First-principles data

| Formula | Space group | Case | Method | Tensile surface stress τ averaged over in-plane directions [N/m] |
|---|---|---|---|---|
| Hf2AlN | R-3m | (10-14) surface, ending in Hf over AlN | r2SCAN | 3.7 |
| (101) Ca₅Bi₃O surface | I4/mcm | a half layer of Ca termination above Bi | r²SCAN+rVV10 | 0.3 |
| (111) BaSrCa₂Se₄ surface | P2/m | BaSrCa₂Se₄ termination above BaSrCa₂Se₄ | r²SCAN+rVV10 | 0.9 |
| (100) LaSi₅ surface | C2/m | Si termination above Si and Si | r2SCAN | 1.6 |
| (110) Ti₅Te surface | Cmmm | a half layer of Te termination above Ti | r2SCAN | 1.6 |
| (041) ZrTe₅ surface | Cmcm | Te (out of 3 Te) termination above Te, Zr, Te, 3 Te, 2 Te (out of 3 Te) and Te | r²SCAN+rVV10 | 0.4 |
| Rh5Ga2As | Pbam | (201) surface, ending in RhGa over Rh | r2SCAN | 3.1 |
| (112̄6) La₃Ir₂ surface | R3̄ | La₃Ir termination above La₃Ir₄ | r2SCAN | 0.7 |
| PrAs | Fm-3m | (100) surface, ending in PrAs over PrAs | r²SCAN+rVV10 | 1.0 |
| SnPO3F | P21/c | (010) surface, ending in OF over Sn | r²SCAN+rVV10 | 0.2 |
| (101) Y₄CN surface | Imma | a half layer of N termination above 3 Y | r2SCAN | 0.1 |
| (101) ScHf₂Fe₃ surface | P4/mmm | HfFe termination above ScFe | r2SCAN | 1.6 |
| (111̄) InVO₄-V surface | - | 2 O termination above O | r2SCAN | 2.2 |
| MnFeO(BO₃) | Pnma | (210) face, 3 O termination above O | r²SCAN+U | 1.6 |
| (112) CaPd₂P₂ surface | I4/mmm | P termination above CaPd₂ | r2SCAN | 0.8 |
| (110) ordered Hg₀.₇₅Cd₀.₂₅Te surface | Pmn2₁ | CdTe termination above HgTe | r²SCAN+rVV10 | 0.2 |